r²SCAN gives RhPt₃Al₂ in Pmc2₁ a plasma energy ħω_p of 3.36 eV, a r.m.s. Fermi speed of 3.86 ×10⁵ m/s, a ρ·λ of 18.6 ×10⁻¹⁶ Ω m², an ω_p,min of 2.94 eV, a largest principal plasma frequency of 4.04 eV and a figure of merit ρλ along the optimal transport axis of 14.2 ×10⁻¹⁶ Ω m².

r²SCAN gives HfTaMo₁₄ in Cmmm an interband part of Im ε(ω) at a photon energy of 0.5 eV of 51, an interband part of Im ε(ω) at a photon energy of 0.75 eV of 33, an interband part of Im ε(ω) at a photon energy of 1 eV of 34, an interband part of Im ε(ω) at a photon energy of 1.25 eV of 37, an interband part of Im ε(ω) at a photon energy of 1.5 eV of 33 and an interband part of Im ε(ω) at a photon energy of 2 eV of 28.

r²SCAN predicts that Zn₆Ga₂Al in P1̄ has a plasma energy ħω_p of 9.48 eV, a r.m.s. Fermi speed of 13.9 ×10⁵ m/s, a ρ·λ of 8.08 ×10⁻¹⁶ Ω m², an ω_p,min of 8.47 eV, a largest principal plasma frequency of 10.14 eV and a figure of merit ρλ along the optimal transport axis of 7.43 ×10⁻¹⁶ Ω m².

r2SCAN+rVV10 predicts that C19H15N3O3 in P-1 has an E_hull of 302 meV per atom, an energy of cohesion of 5.16 eV/atom and a mass density of 1.48 g/cm3.

r2SCAN+rVV10 gives CaSc₂Te₄ in Cmcm a calculated energy band gap of 0.25 eV.

r2SCAN+U gives LiPuF₄ in I4₁/a a V_zz(Li) of 0.067 ×10²¹ V/m², an EFG asymmetry parameter η at the Li site of 0.48, a modulus of the lithium nuclear quadrupole coupling e²Qq/h of 0.065 MHz, a highest ν_NQR(Li) of 0.034 MHz, a V_zz(F) of -3.20 ×10²¹ V/m² and an EFG asymmetry parameter η at the F site of 0.24.

r2SCAN+rVV10 gives RbBaBr3 in Pnma a formation energy per atom of -2.31 eV/atom.

r²SCAN predicts that La₆MgCo₃ in Cmc2₁ has a plasma energy ħω_p of 1.43 eV, a r.m.s. Fermi speed of 1.71 ×10⁵ m/s, a ρ·λ of 44.1 ×10⁻¹⁶ Ω m², an ω_p,min of 1.20 eV, a largest principal plasma frequency of 1.71 eV and a figure of merit ρλ along the optimal transport axis of 31.9 ×10⁻¹⁶ Ω m².